Simulation summary

r²SCAN predicts that KSbSr in P4/nmm has a conduction-band effective mass of 0.26 m_e.
r²SCAN predicts that Ba3CdO8Sn2 in Pm has a conduction-band effective mass of 0.36 m_e.
r²SCAN predicts that O3S3SbScZn2 in P1 has a conduction-band effective mass of 1.04 m_e.
r²SCAN predicts that Cd2GeP4Si in I-4 has a conduction-band effective mass of 0.26 m_e.
r²SCAN gives AsO6SnTa in P312 a conduction-band effective mass of 0.86 m_e.
HSE06 predicts that Bi2BrClMg2S4 in Cm has a conduction-band effective mass of 0.41 m_e.
r²SCAN gives BaO6PtSe in P312 a conduction-band effective mass of 1.13 m_e.
r²SCAN gives Al2GeMgN4 in I-42m a conduction-band effective mass of 0.34 m_e.